Simulation summary

With G0W0+BSE, we obtain for Sr2BiSbO6 (space group R-3) a n at 589 nm including e–h interaction of 2.223.
Calculations on KHCl2 (space group I4/mcm) with HSE06+BSE yield a n at 589 nm including e–h interaction of 1.784.
Calculations on InSBr (space group C2/m) with HSE06+BSE yield a n at 589 nm including e–h interaction of 2.396.
With HSE06+BSE, we obtain for Ag2CdZn3AlGaS8 (space group P1) a n at 589 nm including e–h interaction of 2.671.